DFT results

1. HfZrO4(001) in P21/c, film thickness 8.0 Å: DFT (PBEsol) VBM depth below vacuum 6.38 eV
2. InS in P63/mmc, sheet, 3 layers: DFT-LDA VBM depth below vacuum 6.13 eV
3. Y2GaAlO6 in R3, substitutional Hf impurity at the Y site (HfY) (site 1 of 2), 1 in every 8 substituted: DFT (PBEsol) net magnetic moment of the simulation cell (spin only) 1 Bohr magnetons, maximum spin magnetic moment on a single atom 0.125 Bohr magnetons
4. β-Ag2Te in P21/c, neutral Ag vacancy (10-fold site), 24-atom cell: optB88-vdW near-Fermi-level density of states (DOS, window half-width ≈ 0.4 eV) 0.301 states/eV per atom
5. chalcopyrite CuGaSe2(110) in I-42d, film thickness 3.9 Å: r2SCAN meta-GGA mean NN distance 2.340 Å, extent of the slab's atomic coordinates along the surface normal 2.843 Å, minimum nearest-neighbour distance 2.325 Å
6. InGa5P3As3 in P31m: PET-OMat-S (machine-learned potential) isotropic shear modulus μ (Hill approximation) 37.94 GPa, Hill-averaged Young's modulus 94.64 GPa, maximum phonon frequency at Γ (simulation cell) 329.5 cm-1, ΔE_mix vs. P3m1 In2PAs and P3m1 Ga2PAs 14.66 meV per atom, ν (Hill average) 0.247, calculated Vickers hardness (empirical relation) 5.730 GPa
7. 2H delafossite AgAlO2(11-20), film thickness 7.2 Å: PW91 (remark: doubtful: it includes the strain energy of another functional's geometry) surface energy per unit area 1.16 J/m^2
8. Ti7Nb3Si6 in P-62m, substitutional Zr impurity at the Ti site (ZrTi) (15-fold site), 1 in every 14 substituted: r2SCAN meta-GGA substitution energy E_sub -0.24 eV
9. Ge3C in P3m1, (11-20) surface, 7.2 Å film: DFT (PBE) surface energy per unit area 0.37 J/m^2
10. BiSeI(010) in Pnma, film thickness 6.3 Å: DFT (PBEsol) VBM depth below vacuum 5.39 eV; vs observed: BiSeI (Pnma): ionisation energy = 6.3 eV (approximate; BiOI contamination observed on sample surface)
11. anatase HfO2 in I41/amd: r2SCAN+rVV10 computed direct gap Eg,dir 5.172 eV; vs observed: HfO2 (phase not stated): smallest direct gap = 5.9 eV
12. GaP in R-3m, neutral Ga-on-P antisite, 28-atom cell: DFT (PBEsol) net magnetic moment of the simulation cell (spin only) 0.001 Bohr magnetons, maximum spin magnetic moment on a single atom 0.000 Bohr magnetons